## rhombohedral magnesium nitride Mg3N2 (space group R-3c)
DFT (r2SCAN) results
atomic volume: 12 Å³ per atom

## tetragonal actinium indium selenide AcInSe2 (space group I41/amd)
optB86b-vdW results
atomic volume: 32 Å³ per atom